DFT results

With r2SCAN meta-GGA, we obtain for Cu3N (Pm-3m, No. 221) (at T = 300 K) a median MFP of heat-carrying phonons of 8.4 nm, a median phonon group velocity (heat-carrying modes) of 3.3 km s⁻¹ and a median relaxation time of heat-carrying phonons of 4.0 ps. Calculations on C6H12Li2O12S2 (P-1, No. 2) with r2SCAN+rVV10 yield an RMS atomic displacement (C, a axis, 298 K) of 0.111 Å, an rms displacement of C along the b axis at 298 K of 0.104 Å, a r.m.s. amplitude of thermal vibration of C along the c-axis at T = 298 K of 0.106 Å, an RMS atomic displacement (O, a axis, 298 K) of 0.138 Å, an rms displacement of O along the b axis at 298 K of 0.133 Å and a r.m.s. amplitude of thermal vibration of O along the c-axis at T = 298 K of 0.130 Å.